First-principles data

r2SCAN+D4 gives a (1 1 0)-oriented CsO surface (space group Cmce, No. 64) (8.0 Å thin film) an IP of 2.03 eV.
LDA predicts that Pb substituting for Sn in K2NbSnO6 (space group Fm-3m) (1 in 4) has a density of states N(E) averaged over approximately E_F ± 0.4 eV of 0.511 states/eV per atom.
r²SCAN gives an iron-for-cobalt substitution (Fe_Co) (site 1 of 5) in Ru3Ir2Co5 (space group P3m1, No. 156) (20% Fe-doped) a density of states N(E) averaged over approximately E_F ± 0.4 eV of 0.901 states/eV per atom, a spin polarization near the Fermi level of -22.72 %, a total magnetic moment per cell of 10.66 μ_B and a largest local magnetic moment (spin contribution) of 2.946 μ_B.
LDA gives an iodine-for-tellurium substitution (I_Te) in Mo2SSe2Te (space group P3m1, No. 156) (1 of 4 replaced) a computed widest gap in the density of states around E_F of 0.508 eV and a computed E_LUMO − E_HOMO of 0.000 eV.
PBEsol gives Sn2CdSeTe2 (space group C2, No. 5) a density of states N(E) averaged over approximately E_F ± 0.4 eV of 0.241 states/eV per atom.
HSE06 predicts that neutral antisite arsenic on the phosphorus sublattice (As_P) (site 2 of 2) in La6As2P3S (space group C2/m, No. 12) (supercell of 36 atoms) has a density of states N(E) averaged over approximately E_F ± 0.4 eV of 0.184 states/eV per atom.
HSE06 predicts that the (0001) surface of TaCo3 (space group P63/mmc) (6.2 Å film) has a work function φ of 4.79 eV.
PBEsol gives Cu substituting for Ru in RuN2 (space group Pnnm) (1 in 8) a substitution energy of 0.97 eV.
HSE06 gives a (1 0 0)-oriented RbNaS surface (space group P4/nmm, No. 129) (7.0 Å thin film) a computed E_g^dir of 2.582 eV.
r²SCAN predicts that a neutral Ti vacancy (site 3 of 3) in MgTi5 (space group P-6m2) (24-atom cell, Ti-rich) has an E_f of 2.02 eV.
r²SCAN gives Zr3AlN (space group Cmcm, No. 63) a volume per atom of 17.5 A^3/atom.
r²SCAN predicts that a (0 1 0)-oriented Y6ZnSe5 surface (space group C2/m, No. 12) (18.2 Å thin film) has a mean nearest-neighbor separation of 2.821 Å, a vertical distance between the film's topmost and bottommost nuclei of 16.53 Å and a shortest interatomic distance of 2.683 Å.